Computed values

Q: What does r²SCAN give for cubic PdHgIn₄ (#227)?
A: The mean atomic volume is 24.3 Å³ per atom.

Task: estimate the r²SCAN+rVV10 result for trigonal VCrC (#162) (keeping the VCrN lattice).
Answer: DOS near EF (about ±0.4 eV) 0.649 states/eV per atom

Task: estimate the HSE06+BSE result for triclinic C₃H₇PO₂ (#2) (at p = 3 GPa).
Answer: lowest direct exciton binding energy 2.354 eV, energy of the lowest optically active exciton 2.955 eV and 589 nm refractive index with excitonic contributions included 1.880

Task: estimate the BEEF-vdW result for orthorhombic WMoPt₂ (#65).
Answer: bulk modulus B 270 GPa